the Si-terminated NiSi₂(111) surface with one Si atom at 3.0 Å depth replaced by Nb was studied in rev-vdW-DF2, where its h_Nb above the clean-surface top atomic plane equals -2.91 Å, its distance of Nb from the ideal lattice position equals 0.13 Å, its minimum Nb–Ni interatomic distance equals 2.40 Å, its minimum Nb–Si interatomic distance equals 2.70 Å, its Bader charge on Nb equals 1.10 e and its maximum atomic displacement d_max in the host equals 0.21 Å.

Within rev-vdW-DF2, the Si-terminated CoSi₂(111) surface with one Si atom at 1.5 Å depth replaced by Nb is found to have a h_Nb above the clean-surface top atomic plane of -1.26 Å, a distance of Nb from the ideal lattice position of 0.20 Å, a minimum Nb–Co interatomic distance of 2.34 Å, a minimum Nb–Si interatomic distance of 2.63 Å, a Bader charge on Nb of 1.10 e and a maximum atomic displacement d_max in the host of 0.17 Å.